- AsTe₂ (#164): HSE theoretical band gap 0.49 eV
- Li₂Zr₃N₄ (#166): r²SCAN volume 11.0 Å³ per atom
- Ni₂Te₃O₈ (#15): HSE theoretical band gap 4.27 eV
- CaInTe2 (P-3m1): vdW-DF-cx formation energy -0.96 eV per atom
- AgAuInGaTe₃Se (#1): r²SCAN formation energy -0.35 eV per atom
- Hf6Se2S (P-3m1): r²SCAN formation energy -1.00 eV per atom
- Tl₂Nb₂O₇ (#74), gap: HSE06, wavelength: 248, period: 100, width: 30, height: 150: Meep, on r2SCAN with the gap of HSE06 wire-grid extinction ratio at 248 nm 44.8 dB, wire-grid transmittance at 248 nm 37 %
- Zn2CoGa3O8 (R-3m): r²SCAN density 6.20 g/cm³, energy above competing phases 9 meV/atom, cohesive energy 4.66 eV/atom